* rhombohedral ordered Mg0.5Cd0.5Se0.5Te0.5 in R3m, no. 160, 2 GPa: PBEsol on HSE06 bands + SOC electron mobility along the c axis at 300 K 491.5 cm²/(V s), μh (300 K, directional average) 97.50 cm²/(V s), hole mobility within the (001) plane at 300 K 139.8 cm²/(V s), μh along c at 300 K 12.80 cm²/(V s)
* trigonal GaSi2HS in P3m1, no. 156: PBEsol on HSE06 bands + SOC electron mobility along the c axis at 300 K 348.9 cm²/(V s), μh (300 K, directional average) 74.86 cm²/(V s), hole mobility within the (001) plane at 300 K 112.2 cm²/(V s), μh along c at 300 K 0.077 cm²/(V s)
* tetragonal YGaN2 in P-4m2, no. 115: PBEsol on HSE06 bands + SOC electron mobility along the c axis at 300 K 649.9 cm²/(V s), μh (300 K, directional average) 43.53 cm²/(V s), hole mobility within the (001) plane at 300 K 32.26 cm²/(V s), μh along c at 300 K 66.06 cm²/(V s), μh along the stress axis at 300 K 32.26 cm²/(V s), mean transverse hole mobility μh (⊥ loading axis, T = 300 K) 49.16 cm²/(V s)
* tetragonal B2AsSb in P-4m2, no. 115: PBEsol on HSE06 bands + SOC electron mobility along the c axis at 300 K 521.2 cm²/(V s), longitudinal electron mobility (parallel to stress, 300 K) 521.2 cm²/(V s)